Simulation summary

## o-HfO₂ [Pca2₁, no. 29], Mg_{Hf}–V_{O} complex, charge +1, spin 1/2, on the O site with 3 Hf at a mean 2.10 Å, about C1 symmetry, nucleus: O with 3 Hf at 2.09 to 2.12 Å, 2.62 Å from the atom with the most spin
HSE06 results
remark: this charge is never the stable one; the electron may be partly the host's own
¹⁷O HFC principal value A_ii (lowest in magnitude): -0.02 MHz
principal component of A(¹⁷O) with the second-largest magnitude: -0.23 MHz
¹⁷O principal hyperfine coupling constant (largest in magnitude): -16.2 MHz
core-polarization contribution to the ¹⁷O isotropic hyperfine coupling constant: 4.17 MHz

## ordered Hf₀.₅Zr₀.₅O₂ [Pc, no. 7], Y_{Hf}–Hᵢ complex, polar orthorhombic phase, Hf and Zr in alternate (001) planes, charge -1, spin 1/2, about C1 symmetry, nucleus: O with 1 Hf at 2.10 Å, 2 Zr at 2.13 to 2.20 Å and 1 Y at 2.38 Å, 2.2 Å from the atom with the most spin
HSE06 results
remark: this charge is never the stable one
¹⁷O HFC principal value A_ii (lowest in magnitude): -2.80 MHz
principal component of A(¹⁷O) with the second-largest magnitude: -3.74 MHz
¹⁷O principal hyperfine coupling constant (largest in magnitude): -20.2 MHz
core-polarization contribution to the ¹⁷O isotropic hyperfine coupling constant: 3.41 MHz

## cubic InP [F4̄3m, no. 216], O_{P}–O_{P} complex, charge +1, spin 1/2, about Cs symmetry, nucleus: O with 4 In at 2.27 to 2.43 Å, part of the defect, 2.43 Å from the atom with the most spin
HSE06 results
remark: this charge is never the stable one
¹⁷O HFC principal value A_ii (lowest in magnitude): -97.7 MHz
principal component of A(¹⁷O) with the second-largest magnitude: -98.2 MHz
¹⁷O principal hyperfine coupling constant (largest in magnitude): -126 MHz
core-polarization contribution to the ¹⁷O isotropic hyperfine coupling constant: 5.90 MHz

## monoclinic ZrO₂ [P2₁/c, no. 14], Ga_{Zr} defect, charge +1, spin 1, about C1 symmetry, nucleus: O with 1 Ga at 1.89 Å and 2 Zr at 2.14 to 2.15 Å, 2.62 Å from the atom with the most spin
HSE06 results
remark: a lower, rearranged state exists
¹⁷O HFC principal value A_ii (lowest in magnitude): 0.15 MHz
principal component of A(¹⁷O) with the second-largest magnitude: -8.44 MHz
¹⁷O principal hyperfine coupling constant (largest in magnitude): -11.9 MHz
core-polarization contribution to the ¹⁷O isotropic hyperfine coupling constant: 5.44 MHz

## θ-Al₂O₃, F_{O}–Ga_{Al} complex, charge 0, spin 1/2, on the Al site with 4 O at a mean 1.77 Å and the O site with 3 Al at a mean 1.83 Å, about Cs symmetry, nucleus: O with 3 Al at 1.73 to 1.88 Å, 4.11 Å from the atom with the most spin
HSE06 results
remark: this charge is never the stable one
¹⁷O HFC principal value A_ii (lowest in magnitude): -9.21 MHz
principal component of A(¹⁷O) with the second-largest magnitude: -9.22 MHz
¹⁷O principal hyperfine coupling constant (largest in magnitude): -11.2 MHz
core-polarization contribution to the ¹⁷O isotropic hyperfine coupling constant: 0.28 MHz

## rutile SnO2 [P42/mnm], Hg on Sn's site, charge +1, spin 1/2, about C2h symmetry, nucleus: O with 1 Hg at 2.04 Å and 2 Sn at 2.11 Å, 3.01 Å from the atom with the most spin, mean of 2 alike
HSE06 results
¹⁷O HFC principal value A_ii (lowest in magnitude): -2.31 MHz
principal component of A(¹⁷O) with the second-largest magnitude: -2.80 MHz
¹⁷O principal hyperfine coupling constant (largest in magnitude): -20.4 MHz
core-polarization contribution to the ¹⁷O isotropic hyperfine coupling constant: 4.67 MHz

## alpha-quartz SiO₂, Ga_{Si}–Liᵢ complex, charge +1, spin 1/2, about C1 symmetry, nucleus: O with 2 Si at 1.59 to 1.64 Å, 2.54 Å from the atom with the most spin
HSE06 results
remark: HSE06, which gave the structure, may spread the hole too far
¹⁷O HFC principal value A_ii (lowest in magnitude): 8.29 MHz
principal component of A(¹⁷O) with the second-largest magnitude: 8.55 MHz
¹⁷O principal hyperfine coupling constant (largest in magnitude): -25.1 MHz
core-polarization contribution to the ¹⁷O isotropic hyperfine coupling constant: 9.15 MHz

## rutile TiO₂, Pt_{Ti} defect, charge +2, spin 1, about C1 symmetry, nucleus: O with 3 Ti at 1.91 to 2.00 Å, 2.77 Å from the atom with the most spin, mean of 2 alike
HSE06 results
¹⁷O HFC principal value A_ii (lowest in magnitude): 0.27 MHz
principal component of A(¹⁷O) with the second-largest magnitude: 0.32 MHz
¹⁷O principal hyperfine coupling constant (largest in magnitude): -4.04 MHz
core-polarization contribution to the ¹⁷O isotropic hyperfine coupling constant: 1.14 MHz

## β-Ga2O3 [C2/m], Be on Ga's site next to Ti on Ga's site, charge +1, spin 1/2, on the Ga site with 4 O at a mean 1.84 Å and the Ga site with 6 O at a mean 2.00 Å, about Cs symmetry, nucleus: O with 1 Be at 1.59 Å and 2 Ga at 1.83 to 1.94 Å, 2.68 Å from the atom with the most spin, mean of 2 alike
HSE06 results
¹⁷O HFC principal value A_ii (lowest in magnitude): 1.18 MHz
principal component of A(¹⁷O) with the second-largest magnitude: 1.36 MHz
¹⁷O principal hyperfine coupling constant (largest in magnitude): -12.0 MHz
core-polarization contribution to the ¹⁷O isotropic hyperfine coupling constant: 3.48 MHz

## MgO [Fm-3m], Ga on Mg's site next to a vacancy of Mg, charge +1, spin 1, about C2v symmetry, nucleus: O with 5 Mg at 2.02 to 2.06 Å, 3.06 Å from the atom with the most spin, mean of 2 alike
HSE06 results
¹⁷O HFC principal value A_ii (lowest in magnitude): 1.93 MHz
principal component of A(¹⁷O) with the second-largest magnitude: -3.18 MHz
¹⁷O principal hyperfine coupling constant (largest in magnitude): -8.77 MHz
core-polarization contribution to the ¹⁷O isotropic hyperfine coupling constant: 4.25 MHz

## wurtzite ZnO [P63mc], Cu on Zn's site next to In on Zn's site, charge +1, spin 1/2, about C1 symmetry, nucleus: O with 2 Zn at 1.99 Å, 1 In at 2.03 Å and 1 Cu at 2.14 Å, 2.14 Å from the atom with the most spin
HSE06 results
remark: rough, as it's sensitive to the k-mesh
¹⁷O HFC principal value A_ii (lowest in magnitude): 1.49 MHz
principal component of A(¹⁷O) with the second-largest magnitude: -2.00 MHz
¹⁷O principal hyperfine coupling constant (largest in magnitude): 2.33 MHz
core-polarization contribution to the ¹⁷O isotropic hyperfine coupling constant: 0.57 MHz